Task: estimate the r²SCAN on HSE06 geometries result for a nearest-neighbor N_C–C_Si pair in 3C-silicon carbide (3C polytype, charge 0, spin 1/2, about C3v symmetry, nucleus: C with 4 Si at 1.88 to 1.89 Å, 4.39 Å from the atom with the most spin, mean of 3 alike) (remark: in a test radical the isotropic part was over 25% off the all-electron value).
Answer: isotropic ¹³C hyperfine coupling constant 27.0 MHz and b(¹³C) (where A∥ = a + 2b) 0.87 MHz